Simulation summary

## Si(100)-(2×1) with the dangling bond of every dimer atom saturated by one H, C atom (in C10H14IrO4; bonded to 3 H and C; one of 4 alike) of the adsorbed product of the step Si-H* + Ir(acac)3 → Si-Ir(acac)2* + Hacac, coverage 0.85 × 10¹⁴ cm⁻²
PBEsol ΔSCF on r²SCAN+rVV10 geometries results
remark: not checked against measurements; the product may have lower forms
core-level C 1s binding-energy shift (relative to C bonded to 3 H and C in gaseous Ir(acac)3): -0.34 eV

## (0001) face of ruthenium with 25% of its hcp hollows filled by oxygen in a 2×2 superstructure, C atom (bonded to 3 H and C; C-C 1.53 Å) of intact adsorbed SiMe3(NEt2), coverage 0.99 × 10¹⁴ cm⁻²
RPBE ΔSCF on r²SCAN+rVV10 geometries results
remark: not checked against measurements
core-level C 1s binding-energy shift (relative to C bonded to 3 H and C in gaseous SiMe3(NEt2), after adding the adsorbate-free surface's work function): -0.92 eV